Q: What does PET-OMAD-S (machine-learned potential) give for BeZnS<sub>2</sub> (#115) (-3.6% strain along the [100] axis, no transverse cell relaxation)?
A: The strain energy is 10.75 meV per atom and the axial stress under uniaxial loading (tensile positive) is -5.925 GPa.

Task: estimate the PBE result for rutile SnO2 (P42/mnm) (-1% biaxial strain in the (001) plane).
Answer: strain energy 2.374 meV per atom and mean in-plane stress σ<sub>∥</sub> (positive = tensile) -2.723 GPa

Q: What does PET-OMat-S (machine-learned potential) give for Y2C (R-3m) (+4.5% biaxial strain in the (0001) plane)?
A: The strain energy is 42.66 meV per atom and the mean in-plane stress σ<sub>∥</sub> (positive = tensile) is 6.328 GPa.

Q: What does PET-OMAD-S (machine-learned potential) give for cubic boron arsenide (#216) ((111) plane strained biaxially by -2.4%)?
A: The strain energy is 17.24 meV per atom and the mean in-plane stress σ<sub>∥</sub> (positive = tensile) is -8.806 GPa.